Calculated properties

crystal  space group  system  functional  remark  result
AuCu2Sn3  P-3m1, No. 164  neutral oxygen at an interstitial site (O_i), 36-site supercell  N12  -  density of states within about 0.4 eV of the Fermi level 0.346 states/eV per atom
PdNi2  Immm, No. 71  platinum substituting for nickel (PtNi), 5.56% Pt-doped  PBEsol  -  density of states within about 0.4 eV of the Fermi level 1.474 states/eV per atom; spin polarisation near the Fermi level -61.78 %; net spin moment of the cell 15.55 μB; largest spin moment on one atom 0.772 μB
CrMnSe4  -  neutral Se vacancy (next to 2 Cr and 1 Mn) in a sheet, 36-atom cell  PBEsol  -  density of states within about 0.4 eV of the Fermi level 0.489 states/eV per atom; spin polarisation near the Fermi level 31.12 %; net spin moment of the cell 31.68 μB; largest spin moment on one atom 3.038 μB
SnSTe  I41md, No. 109  iodine substituting for tellurium (ITe), 1-in-8 replacement  r²SCAN  -  density of states within about 0.4 eV of the Fermi level 0.271 states/eV per atom
PdAl2  Fm-3m, No. 225  indium substituting for aluminum (InAl), 1-in-32 replacement  r²SCAN  doubtful  density of states within about 0.4 eV of the Fermi level 0.328 states/eV per atom
La2PtCu3  Fmmm, No. 69  silver substituting for platinum (AgPt), 1-in-6 replacement  HISS  -  density of states within about 0.4 eV of the Fermi level 0.509 states/eV per atom
TiAu3Zn2  P4/mmm, No. 123  lithium substituting for zinc (LiZn), 1-in-8 replacement  PBEsol  -  density of states within about 0.4 eV of the Fermi level 0.538 states/eV per atom; spin polarisation near the Fermi level 6.11 %; net spin moment of the cell 3.212 μB; largest spin moment on one atom 0.667 μB
Sc4ZrNi2Bi  Fmmm, No. 69  lead substituting for bismuth (PbBi), 1-in-4 replacement  PBEsol  -  density of states within about 0.4 eV of the Fermi level 1.118 states/eV per atom
Pd5SnSi  P4/mmm  -  PBEsol  -  density of states within about 0.4 eV of the Fermi level 0.203 states/eV per atom
ordered Hf0.5Ti0.5Rh3  P4/mmm, No. 123  manganese substituting for hafnium (MnHf), 1-in-4 replacement  r²SCAN  -  density of states within about 0.4 eV of the Fermi level 0.857 states/eV per atom; spin polarisation near the Fermi level 3.97 %
ScRhCoIn  F-43m  -  rev-vdW-DF2  -  density of states within about 0.4 eV of the Fermi level 0.467 states/eV per atom
Hf3GaN  Cmcm, No. 63  neutral nitrogen vacancy defect (VN), 30-site supercell  HSE06  -  density of states within about 0.4 eV of the Fermi level 0.427 states/eV per atom